Simulation summary

r²SCAN run on amorphous In-Ga-Zn oxide (In:Ga:Zn = 5:1:6), O atom (bonded to 1 In and 3 Zn; 2.96 Å from the defect) at an O vacancy (charge 0; the missing O was bonded to 2 In and 2 Zn; nearest metals In at 1.6 Å, In at 1.9 Å, Zn at 2.3 Å, Zn at 2.7 Å and Zn at 2.9 Å) (remark: such values missed their lab check; a learned potential made the glass) finished: quadrupole coupling C_Q of ¹⁷O = -1.75 MHz, field-gradient asymmetry η = 0.68
ωB97M-V/SMD//B3LYP-D4 run on the aqueous cleavage of the Ga-O bond of Ga(OH)2(H2O)-OSn(OH)3 (a cluster model of an oxide of In, Ga, Zn or Sn, such as IGZO or ITO) by acid hydrolysis with H3O⁺, 3 further explicit waters, etchant at 1 mol/L, hydrolysis (remark: this method missed its lab check; a structure keeps a stray imaginary mode; the metal has fewer neighbors than in many solids, so may react far more easily than its film; the metal may hold too few waters; ωB97M-V's barriers on metals are below measured ones; forms with a further bridge, which can be much lower, were left out) finished: Gibbs energy barrier at 25 °C (largest rise from the reactants or any minimum reached first) = 44.4 kJ/mol, log10 of the Eyring rate per bond in s⁻¹ (25 °C, 1 mol/L of etchant) = 5.0
HSE06 run on N on O's site with added H near the interface of amorphous Al2O3 on amorphous InGaZn4O7, 2.2 Å into the amorphous InGaZn4O7 from interface 1 (remark: one site in one model; the passivant doesn't stay bonded at the defect; its depth differs with its charge) finished: net spin moment (charge state +5) = 1 μB, largest Hirshfeld spin of one atom, on N (charge state +5) = 0.57 μB
r²SCAN+rVV10 run on (0001)-oriented α-quartz (SiO2) with surface fluorine at an areal density of 9.7 atoms/nm², etch step (*O)SiF3 + CHF3(g) → *OCHF2 + SiF4(g) (CHF3 breaking the last Si-O back bond; once the site has reacted with 1 HF), 1.44 nm² cell (remark: one edge is a state of the slab's back) finished: highest occupied level of the slab (before the step, relative to vacuum) = -9.24 eV, lowest unoccupied level of the slab (before the step, relative to vacuum) = -2.68 eV, highest occupied level of the slab (after the step, with any gaseous product gone, relative to vacuum) = -9.23 eV, lowest unoccupied level of the slab (after the step, with any gaseous product gone, relative to vacuum) = -2.70 eV
r²SCAN run on a-Ga2O3, O atom (bonded to 3 Ga; 2.84 Å from the defect) at an O vacancy with one H 2.4 Å away (charge -1; as H on metal; the missing O was bonded to 4 Ga; the metals nearest to the vacant site are Ga at 1.2 Å, Ga at 1.5 Å, Ga at 3.2 Å, Ga at 3.4 Å and Ga at 3.4 Å) (remark: not checked against measurements; a learned potential made the glass; metals trap two of the electrons; without the cell's charged background, about 0.2 eV higher per unit of positive charge; with the core hole its sign may differ) finished: initial-state O 1s binding-energy shift (relative to its element's mean in the defect-free film) = 0.29 eV, initial-state O 1s binding-energy shift (relative to the same atom without the defect) = -0.12 eV
r²SCAN+rVV10 run on pristine Pt(111), surface Pt atom (bonded to 9 Pt, and to C of the adsorbate; 0.1 Å above the adsorbate-free surface's top heavy atom; one of 3 alike) beside the adsorbed product of the step CCTBA → CO* + C11H10Co2O5* (CCTBA dissociates at its Co-C bond), coverage 0.94 per nm² (remark: the program warned about the relaxation's electronic state; the product may have lower forms) finished: shortest bond length Pt-Pt = 2.70 Å, longest bond length Pt-Pt = 2.85 Å, bond length Pt-C (to the adsorbate) = 2.08 Å
CCSD(T)//PBE0-D3(BJ) run on gas-phase reaction SiF3(OAc) → SiF3 + OAc (remark: not checked against measurements; the program warned about an electronic state) finished: bond dissociation enthalpy at 298 K = 531.3 kJ/mol
PBEsol run on bare Ru(0001) surface, band of the C-H stretch of CH bonded to two C and Ru (the lower in wavenumber of 2 such; 4 modes per cell) at the reacting site after the step RuCp2 → Ru(C5H5)* + C5H5*, 1.0 nm² cell (remark: such values missed their lab check in r2SCAN+rVV10; the product may have lower forms) finished: harmonic wavenumber (intensity-weighted mean) = 3086 cm-1
PBEsol ΔSCF on r²SCAN+rVV10 geometries run on hydroxylated anatase TiO2(001), with 4.7 terminal OH per nm², surface O atom (bonded to H and 2 Ti; 1.3 Å below the adsorbate-free surface's top heavy atom) beside intact adsorbed Si(nPr)(OMe)3, coverage 0.78 per nm² (remark: its lab check passed, but had no case like this; the real surface's full reconstruction is left out) finished: core-level O 1s binding energy (from the vacuum level of the adsorbate-free surface, calibrated to one measured line) = 536.98 eV, core-level O 1s binding-energy shift (relative to the substrate's own line) = 1.29 eV
r²SCAN+rVV10 run on Ta2O5 (amorphous), reaction Ta-O + HBr → Ta-Br + H-O of one molecule with one Ta-O bond, at one 1.93 Å bond picked as typical, with the attacked Ta bonded to 5 O, and the leaving O to 2 Ta at an angle of 135° to the bond, in the product (remark: a learned potential made the glass; other bonds change too; the molecule falls apart with next to no barrier; the attacked bond doesn't fully break) finished: distance from the attacked Ta to the leaving O = 2.06 Å, distance from the attacked Ta to the molecule's Br = 2.75 Å, distance from the molecule's Br to the transferred H = 3.06 Å, distance from the leaving O to the transferred H = 0.97 Å
r²SCAN+rVV10 run on Si(OEt)4 adsorbed on amorphous HfO2 with 6.7 F per nm², coverage 0.84 per nm², intact (remark: one small patch, and a learned potential made the glass; the surface is metastable, as it has a lower form) finished: shortest bond from adsorbate O to surface Hf = 2.31 Å, largest change in Si-O bond length on adsorption = 0.052 Å, largest change in C-O bond length on adsorption = 0.050 Å
r²SCAN+rVV10 run on one Si atom on free-standing monolayer h-BN with a four-atom hole (one B and its three neighbours), where it lands (remark: bonds of the sheet break open) finished: theoretical gap between the filled and empty levels at Γ (in a periodic sheet of 68 atoms) = 1.89 eV
PBEsol on r²SCAN geometries run on an extra Bi atom in amorphous Cu50Ta50, relaxed from the largest voids, mean over sites (remark: not checked against measurements; a learned potential made the glass; other atoms move most in some hops) finished: solution energy at the easiest hop's saddle (against bulk Bi) = 2.68 eV
HSE06 on r²SCAN geometries run on a-InGaZnO (In:Ga:Zn = 2:1:3), Ga atom (bonded to 5 O at 1.90 to 2.00 Å), defect-free, quenched sample 3 (remark: such values missed their lab check; a learned potential made the glass) finished: quadrupole coupling C_Q of ⁷¹Ga = 22.8 MHz
r²SCAN on HSE06 geometries run on zinc-blende GaAs (F-43m), Ti on Ga's site, charge 0, spin 1/2, about D2d symmetry, nucleus: Ga with 4 As at 2.45 to 2.46 Å, 4.04 Å from the atom with the most spin, mean of 8 alike finished: net spin on the atom (in its Voronoi cell) = 0.009 electrons
rev-vdW-DF2 run on bare (10-10) surface of GaN, ordered monolayer of the carboxylic acid C8H8O2 (R-COOH → RCOO* + H*, R = benzyl, H* on a surface anion), 4.06 molecules per nm², 2 per cell (remark: this kind of calculation missed its lab check; such tilts were far too large) finished: mean tilt of the tails from the surface normal = 51 degrees
r²SCAN ΔSCF run on a-Ga-Zn-O (cation ratio Ga:Zn = 1:1), Ga atom (with a share of the trapped electrons; neighbours O at 1.85, 1.87 and 1.89 Å; nearest metal Ga at 2.46 Å; 1.64 Å from the defect) at an O vacancy with one H 2.2 Å away (charge -1; as H on metal; the missing O was bonded to 2 Ga and 2 Zn; the metals nearest to the vacant site are Ga at 1.4 Å, Ga at 1.6 Å, Zn at 2.1 Å, Zn at 2.6 Å and Zn at 2.7 Å) (remark: not checked against measurements; a learned potential made the glass; metals trap two of the electrons; without the cell's charged background, about 0.2 eV higher per unit of positive charge) finished: core-level Ga 2p binding-energy shift (relative to its element's mean in the defect-free film) = -0.71 eV
HISS run on silicon monovacancy near the interface of Si3N4 with the (001) face of silicon, 9.3 Å into the Si from interface 1, at a site bonded to 4 Si (remark: one site in one model; a nearby site is lower; a lower state of another sort isn't counted; the defect moves or rebonds away from this site; the carrier is trapped on other atoms nearby; the same calculation in HSE06 missed its lab check) finished: effective correlation energy U (charge -1) = 0.60 eV
ωB97M-V/C-PCM//B3LYP-D4 run on aqueous etch step in which F⁻ breaks the Si-O bond of Si(OH)3-OH, 1 further explicit water, etchant at 1 mol/L, associative path (remark: this method missed its lab check; with so few waters the separated reactants lie too high, so the etchant seems too reactive) finished: Gibbs energy of the reactant complex relative to the separated reactants (25 °C) = -17.3 kJ/mol, Gibbs energy of the first transition state relative to the separated reactants (Si-F forms, 25 °C) = 4.1 kJ/mol, Gibbs energy of the intermediate relative to the separated reactants (adduct, 25 °C) = -9.4 kJ/mol, Gibbs energy of the second transition state relative to the separated reactants (Si-O breaks and H transfer, 25 °C) = 40.7 kJ/mol, Gibbs energy of the product complex relative to the separated reactants (25 °C) = -0.4 kJ/mol
PBEsol run on antipolar Pbca-Hf0.5Zr0.5O2 with 3.12% of the host cations replaced by calcium and 6.25% by tantalum, stress-free, one quasi-random Zr15Hf14Ta2CaO64 cell (remark: not checked against measurements) finished: shortest edge of the pseudocubic cell = 5.005 Å, middle edge of the pseudocubic cell = 5.060 Å, longest edge of the pseudocubic cell = 5.232 Å
HSE06 on r²SCAN geometries run on a-In-Zn-O (cation ratio In:Zn = 2:1), In atom (bonded to 6 O; 3.29 Å from the defect) at interstitial H (charge -1; as H on metal; nearest metals Zn at 1.7 Å, In at 2.0 Å, Zn at 2.5 Å, In at 3.1 Å and In at 3.3 Å) (remark: such values missed their lab check, which had only other elements; a learned potential made the glass; usually not the lowest form at this charge; includes a lasting rearrangement of the glass) finished: quadrupole coupling C_Q of ¹¹⁵In = -348 MHz
r²SCAN run on cubic yttrium oxide, Si replacing Y (Si_Y), on the Y site with 6 O neighbours at a mean 2.28 Å, net spin 0 μB at charge +1 and 1 μB at charge 0 (remark: one charge is never the lowest (negative U); the host also self-traps holes; such energies were too low in their lab check) finished: vertical emission energy if radiative (hole capture at charge 0) = 3.05 eV
PBEsol on r²SCAN+rVV10 geometries run on Pca2_1 Hf0.5Zr0.5O2 (111) slab in vacuum (5 cation layers), polar axis c, Hf and Zr in alternate planes, with 1 × (O²⁻ added on the positive face and O²⁻ taken off on the negative face) per 45 Å² cell (remark: not checked against measurements; includes the effect of the field from its faces' net charge) finished: excess energy per surface area (mean of both faces, relative to the crystal) = 1.351 J/m², energy relative to the bulk monoclinic (P21/c) phase = 438.0 meV per cation, energy change from the bare film (per pair of charges put on the faces, negative if favorable) = 0.006 eV
PBE0-D3(BJ)/SMD//B3LYP-D4 run on the aqueous oxidation of the Si-H bond of SiH2(GeH3)-H (a cluster model of SiGe) by peracetic acid with HF, 3 further explicit waters, etchant at 1 mol/L, its parts already together, multistep oxidation (remark: this method missed its lab check; no saddle was found, so a constrained structure stands in for it; in ωB97M-V/SMD it lies below a neighboring minimum, so is no barrier from that side) finished: Gibbs energy of the first transition state relative to the separated reactants (Si-O forms and H transfer, 25 °C) = 94.7 kJ/mol